Calculated properties

Compound; Space group; Method; V/N [Å3/atom]
NbWMo3; Fmm2; DFT-PBEsol; 15.8